Calculated properties

Crystal & Space group & System & Method & Shortest distance from Ar to the nearest Ar [Å] & Shortest distance from Ar to the nearest Ir [Å] & Shortest distance from Ir to the nearest Ir [Å] \\
\hline
Ir & Fm-3m & randomly placed Ar atoms on Ir sites, 2.9 per 100 lattice sites & GGA-PBEsol & 2.52 & 2.69 & 2.57 \\